Simulation summary

At the r2SCAN meta-GGA level, Rb2K3TeO6 (C2/m) shows a formation energy of -1.45 eV per atom.

According to r2SCAN meta-GGA, YPd8 (I4/mmm) has a formation energy of -0.40 eV per atom.

According to r2SCAN meta-GGA, Zn$_{7}$Pt (Fm-3m) has a formation energy of -0.18 eV per atom.

According to r2SCAN meta-GGA, NbTcO4 (I41md) has a formation energy of -2.30 eV per atom.

According to r²SCAN+U, CrAlGa$_{2}$O$_{6}$ (R3) has a formation energy of -2.51 eV per atom.

At the r2SCAN meta-GGA level, Al$_{3}$AgY$_{2}$ (Fmmm) shows a formation energy of -0.49 eV per atom.

According to r2SCAN meta-GGA, Zn$_{2}$PtGe (P6$_{3}$/mmc) has a formation energy of -0.27 eV per atom.

At the r2SCAN meta-GGA level, InZn$_{2}$Sr$_{6}$ (Immm) shows a formation energy of -0.22 eV per atom.